Simulation summary

1. AuBiCa (P6_3/mmc): r2SCAN meta-GGA formation energy -0.72 eV per atom
2. GaPd (P2_13): r2SCAN, for the best-conducting or the mean polarisation (remark: above a zero of ε1 at 1.33 eV that is too damped to count) energy of the lowest plasmon for the best-conducting or the mean polarisation 13.76 eV
3. K3O8V (I-42m): r2SCAN, of the electrons alone, at long wavelengths birefringence 0.029, refractive index 1.689
4. NbO6TiY (Cm): HSE06 hybrid DFT calculated band gap 5.09 eV